SnO in Pmn21, -2% biaxial strain in the (010) plane; r²SCAN+rVV10 (remark: doubtful); hole effective mass m_h* harmonically averaged over directions 0.851 m₀
ordered CoGe₀.₅Si₀.₅ in P4/mmm, #123; DFT-PBE; net magnetic moment μ 0.21 μ_B/atom
ordered WSe₁.₇₅Te₀.₂₅ in Pm, #6, biaxial ε_∥ = +1.6%, (001) plane; r²SCAN+D3(BJ); calculated minimum direct energy gap 1.160 eV
Mg₃Hg₃S₄Se₂ in Cm, #8; DFT-PBEsol (remark: doubtful); conduction-band effective mass 0.19 m₀
spinel Y2CdS4 in Fd-3m, at 0.5 GPa; PBE0@PBE; calculated VBM–CBM gap 2.83 eV
ordered Cd₀.₅Zn₀.₅O in Cm, #8, P = 12 GPa; DFT-PBEsol (remark: doubtful: the gap is so narrow that the bands may be crossed or inverted); calculated minimum direct energy gap 0.050 eV
ordered WS₁.₅Se₀.₅ in P3m1, #156, P = 1.5 GPa; GFN1-xTB (tight binding); cell volume per atom 17.0 Å³ per atom
CsICl2 in R-3m; GW (G₀W₀@LDA); calculated VBM–CBM gap 4.04 eV
ordered Ge₀.₃Si₀.₇ in R3m, #160; DFT-PBEsol; cell volume per atom 20.8 Å³ per atom
AlBP₂ in R3m, #160; DFT-HSE06; calculated VBM–CBM gap 1.29 eV
nickel iron titanium oxide (NiFeTiO₅) in Amm2, #38; DFT-PBEsol; cell volume per atom 10.3 Å³ per atom
Si5Ge4Sn in R3m, -0.8% biaxial strain in the (0001) plane; GFN1-xTB (tight binding); cell volume per atom 23.5 Å³ per atom
Fe₅Pt₂Ni₄Ag intermetallic in Pmm2, #25, [010], [001] shear strain component = +0.75%; DFT-PBEsol; net magnetic moment μ 1.38 μ_B/atom
gold zinc tin oxide (Au₂ZnSnO₄) in P3̄m1, #164; WC; cell volume per atom 14.1 Å³ per atom
ordered Ge₀.₁₂₅Si₀.₈₇₅ in Pm, #6, +2.4% uniaxial deformation along [001]; Tersoff (force field) (remark: without LO-TO splitting); maximum zone-center phonon frequency (no LO-TO splitting) 525 1/cm
PbRuPAs in P3m1, #156; DFT-PBE; cell volume per atom 24.8 Å³ per atom
lonsdaleite (C) in P63/mmc; AM05; C33 1335 GPa; C44 458.8 GPa
Na₂CaH₂Cl₂ in P4/mmm, #123; WC; hole effective mass m_h* harmonically averaged over directions 1.062 m₀
titanium hafnium niobium carbide (TiHf₂NbC₄) in C2/m, #12; DFT-r2SCAN; electronic DOS in a window of about ±0.2 eV centered on the Fermi energy 0.210 states/eV per atom
CaV2O6 in C2/m; DFT-r2SCAN; calculated minimum direct energy gap 3.127 eV
Bi₃SbS₆, atomically thin sheet; PBE+D3(BJ) (remark: doubtful); EA 5.16 eV
TaNbC2 in P4/mmm, +1.5% uniaxial strain along [110]; WC; minimum optical phonon frequency ω_min at the Γ point (imaginary modes negative) 172.8 1/cm
hafnium zirconium titanium oxide (HfZrTi₂O₈) in Cmm2, #35, -0.5% uniaxial deformation along [100]; DFT-r2SCAN (remark: without LO-TO splitting); maximum zone-center phonon frequency (no LO-TO splitting) 808 1/cm
LiPd intermetallic in R3̄m, #166; DFT-PBEsol; speed of sound (longitudinal, polycrystalline) 4.519 km/s; speed of sound (shear waves, polycrystal) 2.321 km/s; elastic-constant Debye temperature T_D 325.1 K
ordered Ge₀.₂₅Si₀.₇₅ in Cm, #8, +0.5% uniaxial deformation along [100]; GFN1-xTB (tight binding); hole effective mass m_h* harmonically averaged over directions 0.256 m₀; E_strain 0.206 meV atom⁻¹; uniaxial stress σ (positive in tension) 0.577 GPa
Cd3ZnS4 in P-43m, -1% biaxial strain in the (001) plane; DFT-PBEsol (remark: doubtful); static dielectric constant κ 9.7
titanium tantalum tungsten nitride (TiTaWN₃) in Pm, #6; DFT (LDA); electronic DOS in a window of about ±0.4 eV centered on the Fermi energy 0.216 states/eV per atom
lithium iron antimonide (LiFeSb) in P4/nmm, #129; SevenNet-0 (machine-learned potential); minimum optical phonon frequency ω_min at the Γ point (imaginary modes negative) 68.51 1/cm
V₂Mo₂Ge₃Si₅ in Amm2, #38, fixed Nb₂Mo₂Ge₃Si₅ cell; DFT-r2SCAN; electronic DOS in a window of about ±0.4 eV centered on the Fermi energy 0.364 states/eV per atom
W₂Mo₂S₃Se₅ in P3m1, #156, P = 6 GPa; PBE+D3(BJ); volume change -7.862 %
Sc2AlN3 in I4/mmm, +2.4% biaxial strain in the (110) plane; GW (G₀W₀@PBE); calculated VBM–CBM gap 1.39 eV
Ni₃PdGeSi₃ in Pm, #6; PET-OMat-S (machine-learned potential); formation energy from the elements -0.42 eV/atom